Calculated properties

## WTa2Ru5 (Fmm2)
PET-OMAD-S (machine-learned potential) results
B0: 276 GPa

## Hf6Se5S (P-62m)
HSE06 results
mean atomic volume: 18.7 Å3/atom